Mg$_2$Cd$_2$Zn$_4$Te$_3$Se$_5$ (Pm) by hybrid DFT (HSE06) -> volume 27.7 Å³ per atom
Lu$_4$Te$_3$S$_4$ (C2/m) by DFT (r2SCAN) -> volume 26.3 Å³ per atom
Li$_2$TlI$_3$ (P$\bar{4}$m2) by DFT (LDA) -> volume 31.2 Å³ per atom
ScHfZrZn$_3$ (I4/mmm) by DFT (r2SCAN) -> volume 18.1 Å³ per atom
Hf$_5$ZrSn$_2$Ge (Amm2) by DFT (r2SCAN) -> volume 21.2 Å³ per atom
MgIrCoAl (F-43m) by DFT-PBEsol -> volume 13.1 Å³ per atom
Zn$_4$S$_3$Te (R3m) by DFT (r2SCAN) -> volume 21.7 Å³ per atom
Ti3RhPt2 (P4/mmm) by vdW-DF3-opt1 -> volume 14.9 Å³ per atom
TiTaW2 (Imm2) by DFT-PBEsol -> volume 16.2 Å³ per atom
CaMgN$_{12}$ (F222) by DFT (r2SCAN) -> volume 12.1 Å³ per atom
PdGa$_3$ (Cmcm) by PET-MAD-S 1.6 (machine-learned potential) -> volume 16.4 Å³ per atom
TaWN (P4/nmm) by DFT-PBEsol -> volume 12.3 Å³ per atom